Computed values

- tetragonal Ir4Rh4Ni (I4/mmm): DFT-r2SCAN plasma frequency ω_p 5.12 eV, RMS Fermi velocity 3.43 ×10⁵ m/s, ρλ 6.96 ×10⁻¹⁶ Ω m², ω_p,min 5.00 eV, plasma frequency along the direction where it is highest 5.33 eV, ρλ along the most favorable axis 6.04 ×10⁻¹⁶ Ω m²
- HoMnGe (Pnma): DFT-r2SCAN plasma frequency ω_p 1.94 eV, RMS Fermi velocity 1.81 ×10⁵ m/s, ρλ 25.2 ×10⁻¹⁶ Ω m², ω_p,min 1.79 eV, plasma frequency along the direction where it is highest 2.14 eV, ρλ along the most favorable axis 20.2 ×10⁻¹⁶ Ω m²